Simulation summary

## Ti2AlN (space group P63/mmc), Na diffusing by the vacancy mechanism, occupying the Al lattice site, associated with a missing Al atom
r2SCAN results
magnetic moment of Na (in the lowest state): 0.01 μB
relaxation volume (in the lowest state): 7.9 Å³
shortest Na-Ti distance (in the lowest state): 2.83 Å
shortest Na-Al distance (in the lowest state): 2.95 Å

## Ti2N (space group P42/mnm), Na migration by the vacancy mechanism, on Ti's site, paired with a vacancy of Ti
r2SCAN results
magnetic moment of Na (in the lowest state): 0 μB
relaxation volume (in the lowest state): 2.5 Å³
shortest Na-N distance (in the lowest state): 2.15 Å